DFT results

SrCu2Ga (R-3m) / GGA-PBEsol / electronic density of states near the Fermi level (within about 0.2 eV) 0.476 states/eV per atom / average electron speed at the Fermi level 6.280 10⁵ m/s / free-carrier plasma energy averaged over all directions 5.787 eV / ab-plane unscreened plasma frequency 6.774 eV / c-axis unscreened plasma energy 2.943 eV / ⟨ρλ⟩ (orientational average) 12.06 10⁻¹⁶ Ω m²
LaCd3Al2 (P6/mmm) / HSE12s+SOC / electronic density of states near the Fermi level (within about 0.2 eV) 0.518 states/eV per atom
orthorhombic tungsten diphosphide, -1% biaxial strain in the (100) plane / HSE06 / electronic density of states near the Fermi level (within about 0.2 eV) 0.144 states/eV per atom / ΔE vs. the undeformed cell 4.435 meV/atom / mean in-plane stress (negative in compression) -4.933 GPa
WMo3N4 (Cmm2) / r²SCAN / electronic density of states near the Fermi level (within about 0.2 eV) 0.535 states/eV per atom
HfTaNi2Ge4 (P4mm) / HSE06 (remark: doubtful: the cells may be in different spin or electronic states, so their differences needn't come from the stated change) / electronic density of states near the Fermi level (within about 0.2 eV) 0.579 states/eV per atom
Mg2AuAg (Fm-3m), started as I4/mmm / WC / electronic density of states near the Fermi level (within about 0.2 eV) 0.277 states/eV per atom / average electron speed at the Fermi level 12.45 10⁵ m/s
Mg2RuGa3 (R-3m), -1% biaxial strain in the (0001) plane / r²SCAN / electronic density of states near the Fermi level (within about 0.2 eV) 0.358 states/eV per atom / ΔE vs. the undeformed cell 1.950 meV/atom / mean in-plane stress (negative in compression) -1.960 GPa
NbCu2Al (P63/mmc) / GGA-PBEsol / electronic density of states near the Fermi level (within about 0.2 eV) 0.315 states/eV per atom / Hill-averaged shear modulus GH 78.04 GPa / VRH Young's modulus 202.4 GPa / elastic modulus C11 266.3 GPa / elastic modulus C12 133.1 GPa / elastic modulus C13 97.66 GPa